According to optB88-vdW//rev-vdW-DF2, SiHCl2 adsorbed on Rh(100) (remark: the same calculation in rev-vdW-DF2 missed its lab check) has a formation energy (against HCl(g), SiH4(g) and H2(g)) of -3.53 eV.
At the RPBE//rev-vdW-DF2 level, atomic H adsorbed on Al/Ni-terminated NiAl(110) precovered with 6.4 NH per nm² (cell cross-section 0.94 nm^2) (remark: the same calculation in rev-vdW-DF2 missed its lab check on clean surfaces) shows a formation energy (against H2(g)) of -0.24 eV and a change in adsorption energy from the clean surface (positive if weaker) of -0.07 eV.
At the DFT-r2SCAN level, interstitial O near the interface of amorphous HfO2 on amorphous InGaZn4O7 (0.1 Å into the amorphous InGaZn4O7 from interface 2, bonded to 2 O at charge +2, bonded to 1 Ga + 1 Hf + 1 Zn at charge -2, Fermi level at the VBM of amorphous InGaZn4O7, against O2 molecules) (remark: one site in one model; not checked against measurements) shows a formation energy (charge +2) of 0.33 eV, a formation energy (charge +1) of -0.23 eV, a formation energy (charge 0) of 0.63 eV and a formation energy (charge -1) of 1.78 eV.
According to HSE06+D3(BJ), S_O near the a-HfO$_{2}$/monolayer WS$_{2}$ interface (3.0 Å into the amorphous HfO2 from interface 1, at a site bonded to 3 Hf, Fermi level at the VBM of monolayer WS2, against orthorhombic S8 and O2 molecules) (remark: one site in one model; includes a wider rearrangement of the stack; not converged with the cell's size; not checked against measurements) has a formation energy (charge +4) of 0.08 eV, a formation energy (charge +3) of 1.93 eV and a formation energy (charge +2) of 2.04 eV.
At the rev-vdW-DF2 level, CH$_{3}$CHI(ad) on a Mo(110) slab preloaded with 2.3 acac ligands per nm² (1.75 nm² cell, acac: acetylacetonate) (remark: this method missed its lab check on clean surfaces; an adsorbed state may be short-lived; the layer has a lower arrangement that the search missed) shows a formation energy (against CH4(g), HI(g) and H2(g)) of 1.00 eV.
According to DFT-r2SCAN, a near-interface interstitial H atom in the SiO$_{2}$-on-GaN(1$\bar{1}$00) stack (0.1 Å into the amorphous SiO2 from interface 1, bonded to 1 O at charge +1, bonded to 1 Si at charge -1, Fermi level at the VBM of GaN, against H2 molecules) (remark: one site in one model; its depth differs with its charge; not checked against measurements) has a formation energy (charge +1) of -2.00 eV.
According to r2SCAN+rVV10//rev-vdW-DF2, H* on Ir(211) with 7.3 pre-adsorbed CO* per nm² (cell cross-section 1.09 nm^2) (remark: the same calculation in rev-vdW-DF2 missed its lab check on clean surfaces; the layer rearranges into a lower form than its reference) has a formation energy (against H2(g)) of -0.66 eV and a change in adsorption energy from the clean surface (positive if weaker) of 0.25 eV.
At the HISS level, interstitial hydrogen near the interface between amorphous Al$_{2}$O$_{3}$ and monolayer WSe$_{2}$ (4.8 Å into the amorphous Al2O3 from interface 1, bonded to 1 O at charge +1, bonded to 2 Al at charge -1, Fermi level at the VBM of monolayer WSe2, against H2 molecules) (remark: one site in one model; not checked against measurements) shows a formation energy (charge +1) of -0.82 eV.
At the r2SCAN+rVV10//rev-vdW-DF2 level, CH$_{2}$ adsorbed on Ru(0001) precovered with 1.3 dmpd per nm² (1.59 nm² cell, dmpd: 2,4-dimethylpentadienyl) (remark: the same calculation in rev-vdW-DF2 missed its lab check on clean surfaces) shows a formation energy (against CH4(g) and H2(g)) of 0.43 eV.
According to DFT-HSE06, self-trapped holes (a peroxide at charge +2) in amorphous InGaZnO4 of low density (5.53 g/cm³) (on atoms within a few Å of an O site at E$_{V}$, originally with an Ga neighbour at 1.95 Å and Zn neighbours at 1.97, 2.04, 2.08 Å, Fermi level at E$_{C}$, relative to the perfect film) (remark: a learned potential made the glass; not checked against measurements, and a related check on crystals missed; a single hole may be bound too weakly; one site in one model; includes a lasting rearrangement of the glass; a lower form of another sort isn't counted) has a formation energy (charge +1) of 2.13 eV.
At the HISS level, interstitial F in amorphous In-Ga-Zn oxide (In:Ga:Zn = 4:1:1) (at a site where it rests at charge -1 as a fluoride ion, with F bonded to In at 2.20 Å, In at 2.26 Å, Fermi level at the conduction band minimum, against ½F2) (remark: a learned potential made the glass; not checked against measurements; one site in one model; includes a lasting rearrangement of the glass) shows a formation energy (charge -1) of -3.52 eV.
At the RPBE//rev-vdW-DF2 level, Ru(CO)2 adsorbed on Al-terminated RuAl(100) precovered with 16.7 O per nm² (1.07 nm² cell) (remark: the same calculation in rev-vdW-DF2 missed its lab check on clean surfaces; the surface itself rearranges; the layer rearranges into a lower form than its reference; the layer has a lower arrangement that the search missed) shows a formation energy (against Ru(s), CH4(g), H2O(g) and H2(g)) of 4.28 eV.
According to DFT-r2SCAN, an In vacancy near the interface of Al$_{2}$O$_{3}$ on an In-terminated InP(001) surface (0.2 Å into the InP from interface 1, the upper cation-terminated (001) face of InP against Al2O3, at a site bonded to 3 O + 2 P, Fermi level at the VBM of InP, against tetragonal In) (remark: one site in one model; the defect moves or rebonds away from this site; includes a wider rearrangement of the stack; not checked against measurements) has a formation energy (charge +1) of 2.04 eV.
According to HISS, a silicon vacancy near the interface of HfO$_{2}$/SiO$_{2}$ on the (110) surface of Si (0.8 Å into the Si from interface 1, the upper (110) face of Si against SiO2, at a site bonded to 1 O + 3 Si, Fermi level at the VBM of Si, against Si) (remark: one site in one model; includes a wider rearrangement of the stack; the carrier is trapped on other atoms nearby; not checked against measurements) has a formation energy (charge -1) of 3.84 eV.
According to HSE06 (relaxed in HSE06), interstitial O in amorphous In-Ga oxide (In:Ga = 2:1) (at a site where it rests at charge 0 as a peroxide ion, with O bonded to In at 2.18 Å, In at 2.23 Å, In at 2.26 Å, and O bonded to In at 2.17 Å, In at 2.43 Å, In at 2.56 Å, Fermi level at the conduction band minimum, against ½O2) (remark: a learned potential made the glass; not checked against measurements, and a related check on crystals missed; one site in one model; a lower form of another sort isn't counted) has a formation energy (charge -1) of 0.78 eV.
At the optB88-vdW//rev-vdW-DF2 level, SiBr adsorbed on Si-terminated Mo3Si(110) precovered with 17.7 Si per nm² (1.35 nm² cell) (remark: the same calculation in rev-vdW-DF2 missed its lab check on clean surfaces; the surface itself rearranges; the search may have missed a lower arrangement of the layer) shows a formation energy (against SiH4(g), HBr(g) and H2(g)) of -1.49 eV and a change in adsorption energy from the clean surface (positive if weaker) of 0.00 eV.
According to DFT-r2SCAN, Cl interstitial in 2:2:1 (In:Ga:Zn) amorphous In-Ga-Zn oxide (at a site where it rests at charge -1 as a chloride ion, with Cl bonded to In at 2.54 Å, Fermi level at the conduction band minimum, against ½Cl2) (remark: a learned potential made the glass; not checked against measurements; one site in one model; includes a lasting rearrangement of the glass) has a formation energy (charge -1) of -1.59 eV.
At the DFT-HSE06 level, oxygen interstitial close to the amorphous ZrO$_{2}$/amorphous Al$_{2}$O$_{3}$ interface (2.7 Å into the amorphous Al2O3 from interface 1, bonded to 1 Al + 1 O at charge +2, bonded to 2 Al + 1 Zr at charge -2, Fermi level at the VBM of amorphous ZrO2, against O2 molecules) (remark: one site in one model; not checked against measurements) shows a formation energy (charge +2) of -1.41 eV, a formation energy (charge +1) of 0.16 eV and a formation energy (charge 0) of 1.30 eV.
At the DFT-HSE06 level, O interstitial near the Si$_{4}$O$_{5}$N$_{2}$–Si(001) interface (0.5 Å into the amorphous Si4O5N2 from interface 1, bonded to 2 Si at charge 0, Fermi level at the VBM of Si, against O2 molecules) (remark: one site in one model; the defect moves or rebonds away from this site; not checked against measurements) shows a formation energy (charge 0) of -4.55 eV.
At the DFT-r2SCAN level, an O vacancy near the monoclinic-ZrO$_{2}$(001)/amorphous-SiO$_{2}$ interface (6.2 Å into the amorphous SiO2 from interface 2, at a site bonded to 2 Si, Fermi level at the VBM of monoclinic ZrO2, against O2 molecules) (remark: one site in one model; includes a wider rearrangement of the stack; not checked against measurements) shows a formation energy (charge +1) of 4.18 eV.
According to optB88-vdW//rev-vdW-DF2, HfCp(NH)Cl2 adsorbed on Hf/N-terminated HfN(100) (remark: the same calculation in rev-vdW-DF2 missed its lab check) has a formation energy (against Hf(s), CH4(g), HCl(g), NH3(g) and H2(g)) of -2.58 eV.
At the RPBE//rev-vdW-DF2 level, CH on Al/Rh-terminated RhAl(110) in the presence of preadsorbed Al(CH$_{3}$) (5.9 × 10¹⁴ cm⁻²) (cell cross-section 1.01 nm^2) (remark: the same calculation in rev-vdW-DF2 missed its lab check on clean surfaces; an adsorbed state may be short-lived) shows a formation energy (against CH4(g) and H2(g)) of 3.08 eV and a change in adsorption energy from the clean surface (positive if weaker) of 0.90 eV.
According to DFT-r2SCAN, oxygen interstitial (O_i) in amorphous In-Ga oxide with In:Ga = 1:1 (at a site where it rests at charge 0 as a peroxide ion, with O bonded to In at 2.17 Å, In at 2.19 Å, and O bonded to Ga at 1.96 Å, Ga at 2.20 Å, In at 2.29 Å, Fermi level at the conduction band minimum, against ½O2) (remark: a learned potential made the glass; not checked against measurements, and a related check on crystals missed; one site in one model; includes a lasting rearrangement of the glass) has a formation energy (charge -2) of -0.94 eV.
According to rev-vdW-DF2, SiH2Cl adsorbed on Ni/Si-terminated NiSi(111) precovered with 6.9 Cl per nm² (1.16 nm² cell) (remark: this method missed its lab check on clean surfaces) has a formation energy (against SiH4(g), HCl(g) and H2(g)) of -1.16 eV and a change in adsorption energy from the clean surface (positive if weaker) of 0.61 eV.